With optB86b-vdW on r²SCAN geometries, we obtain for La migration by the vacancy mechanism in NbSi2 in P6222 (on Si's site, paired with a vacancy of Si) (remark: not checked against measurements) an Eb(solute–vacancy), with Eb > 0 for attraction of 2.58 eV. With RPBE on r²SCAN geometries, we obtain for Bi migration by the vacancy mechanism in VN in P-6m2 (on N's site, paired with a vacancy of N) (remark: not checked against measurements; a structure wasn't relaxed in its final electronic state) an Eb(solute–vacancy), with Eb > 0 for attraction of 0.94 eV. With PBEsol on r²SCAN geometries, we obtain for tungsten diffusion via vacancies in MoC in #187 (substitutional on the Mo site, paired with V_Mo) (remark: not checked against measurements) an Eb(solute–vacancy), with Eb > 0 for attraction of 0.01 eV. Calculations on K migration by the vacancy mechanism in OsAl in Pm-3m (on Os's site, paired with a vacancy of Os) with RPBE on r²SCAN geometries (remark: not checked against measurements) yield an Eb(solute–vacancy), with Eb > 0 for attraction of 0.72 eV. With r²SCAN, we obtain for germanium diffusion via vacancies in MoP in #187 (substitutional on the P site, paired with V_P) (remark: not checked against measurements) an Eb(solute–vacancy), with Eb > 0 for attraction of 0.01 eV. With optB86b-vdW on r²SCAN geometries, we obtain for manganese diffusion via vacancies in Ni2Si in #62 (Ni-substitutional, in a pair with V_Ni, axes chosen so that c > a > b) (remark: not checked against measurements) an Eb(solute–vacancy), with Eb > 0 for attraction of 0.17 eV. With PBEsol on r²SCAN geometries, we obtain for iron diffusion via vacancies in ScAl in #221 (substitutional on the Sc site, paired with V_Sc) (remark: not checked against measurements; may not be converged with the cell's size) an Eb(solute–vacancy), with Eb > 0 for attraction of 0.19 eV. Calculations on gallium diffusion via vacancies in HfN in #225 (substitutional on the N site, paired with V_N) with PBEsol on r²SCAN geometries (remark: not checked against measurements) yield an Eb(solute–vacancy), with Eb > 0 for attraction of 0.24 eV. Calculations on beryllium diffusion via vacancies in Ti2AlC in #194 (substitutional on the Al site, paired with V_Al) with optB86b-vdW on r²SCAN geometries (remark: not checked against measurements) yield an Eb(solute–vacancy), with Eb > 0 for attraction of 0.03 eV. With PBEsol on r²SCAN geometries, we obtain for silver diffusion via vacancies in HfC in #225 (substitutional on the Hf site, paired with V_Hf) (remark: not checked against measurements) an Eb(solute–vacancy), with Eb > 0 for attraction of 3.56 eV. Calculations on platinum diffusion via vacancies in IrAl in #221 (substitutional on the Ir site, paired with V_Ir) with PBEsol on r²SCAN geometries (remark: not checked against measurements) yield an Eb(solute–vacancy), with Eb > 0 for attraction of 0.16 eV. Calculations on Si migration by the vacancy mechanism in TaB2 in P6/mmm (on Ta's site, paired with a vacancy of Ta) with optB86b-vdW on r²SCAN geometries (remark: not checked against measurements; the host rearranges differently round the pair and the lone vacancy) yield an Eb(solute–vacancy), with Eb > 0 for attraction of 0.65 eV.